First-principles data

Ni$_{2}$Ba$_{2}$Sb$_{2}$N (C2/m) | DFT-r2SCAN | DOS at E$_{F}$: 0.54 per eV per atom
zinc azide (Zn(N$_{3}$)$_{2}$) (C2) | DFT-r2SCAN | elastic tensor component C$_{11}$: 38.5 GPa | elastic tensor component C$_{12}$: 18.4 GPa | elastic tensor component C$_{13}$: 5.7 GPa | elastic tensor component C$_{22}$: 33.0 GPa | elastic tensor component C$_{23}$: 11.8 GPa | elastic tensor component C$_{33}$: 42.7 GPa
PdNi$_{2}$Sc$_{4}$ (R$\bar{3}$m) | DFT-r2SCAN | theoretical energy gap: 0.00 eV
In$_{2}$Mg$_{6}$Sr (P4/mmm) | DFT-r2SCAN | width of the photon-energy range with hyperbolic dispersion: 0.00 eV | average interband ε₂ between 800 and 2500 nm: 44
TeSe$_{2}$ (C2) | r2SCAN+rVV10 | elastic tensor component C$_{44}$: 28.9 GPa | elastic tensor component C$_{55}$: 25.4 GPa | elastic tensor component C$_{66}$: 10.8 GPa | elastic tensor component C$_{15}$: 6.9 GPa | elastic tensor component C$_{25}$: -8.4 GPa | elastic tensor component C$_{35}$: 2.8 GPa
ZnCu$_{5}$ (Amm2) | DFT-r2SCAN | imaginary part of the dielectric constant due to interband transitions at 3 eV: 6.5 | imaginary part of the dielectric constant due to interband transitions at 5 eV: 6.7
Ca(HSeO$_{4}$)$_{2}$·H$_{2}$O (P2$_{1}$/c) | r2SCAN+rVV10 | Pugh ratio (K/G): 1.62 | longitudinal wave velocity: 4.58 km/s | transverse acoustic velocity: 2.66 km/s | Debye velocity: 2.96 km/s | Debye temperature θ$_{D}$: 398 K | lower limit of lattice thermal conductivity: 1.1 W m-1 K-1
Zn$_{8}$AuNi$_{2}$ (C2/m) | DFT-r2SCAN | CIE L*: 84 | redness (a*): 0.00 | b* (CIELAB color): 0.00 | C* value in CIELAB color space: 0.00
TlTh (Pbcm) | DFT-r2SCAN | E$_{f}$: -0.26 eV atom⁻¹
MgNbRu2 (P4/mmm) | DFT-r2SCAN | imaginary part of the dielectric constant due to interband transitions at 3 eV: 18 | imaginary part of the dielectric constant due to interband transitions at 5 eV: 11
Ta$_{2}$CaRb$_{2}$O$_{7}$ (I4/mmm) | DFT-r2SCAN | electron effective mass in the ab plane: 0.32 m_e
CaBe2Ge2-type Pt$_{2}$SrAs$_{2}$ | DFT-r2SCAN | imaginary part of the dielectric constant due to interband transitions at 0.5 eV: 53 | imaginary part of the dielectric constant due to interband transitions at 0.75 eV: 32 | imaginary part of the dielectric constant due to interband transitions at 1 eV: 26 | imaginary part of the dielectric constant due to interband transitions at 1.25 eV: 23 | imaginary part of the dielectric constant due to interband transitions at 1.5 eV: 20 | imaginary part of the dielectric constant due to interband transitions at 2 eV: 9.9